| formula | case | theory | remark | result |
|---|---|---|---|---|
| reaction Ru(EtCp)* → Ru* + (EtCp)* on Ru(0001) | - | harmonic transition-state theory on rev-vdW-DF2 | this method missed its lab check on barriers; DFT didn't follow the whole path | log10 kf(200 °C) in s⁻¹ 2.5; log10 kf(300 °C) in s⁻¹ 4.1; log10 kf(400 °C) in s⁻¹ 5.3; log10 of the backward rate constant in site⁻¹ s⁻¹ at 300 °C and unit coverages 4.3 |
| elementary step Al(CH₃)₃* → Al(CH₃)₂* + CH₃* on Mo(110) at an F precoverage of 10.7 nm⁻² | supercell area of 1.12 nm² | harmonic transition-state theory on rev-vdW-DF2 | this method missed its lab check on clean surfaces' barriers; the layer rearranges into a higher form than its reference, and a lower one may exist; the layer has a lower arrangement that the search missed; the saddle has no imaginary mode on a rigid slab; may be too fast, as any rise to the separated fragments isn't counted | log10 kf(200 °C) in s⁻¹ 10.3; log10 kf(300 °C) in s⁻¹ 10.7; log10 kf(400 °C) in s⁻¹ 11.0 |